Computed values

Formula  Space group  System  Functional  Remark  Result
rhombohedral AlZn2Ba  R3m  (11-20)-oriented surface, d_slab = 8.7 Å  vdW-DF-cx  -  calculated energy gap 0.00 eV
Ga2GeO5  Pnnm  S substituting for O (site 2 of 4), 1 in 20  r²SCAN+rVV10  -  energy of substitution 3.25 eV
hexagonal Rh3HfGe2  P63/mmc  -  DFT-HSE06  -  density of states within about 0.4 eV of the Fermi energy 0.216 states/eV per atom
trigonal Mn2TiO6  P-31m  (10-10)-oriented surface, d_slab = 12.4 Å  DFT-r2SCAN  not the ground state  maximum site-projected spin moment 2.572 μB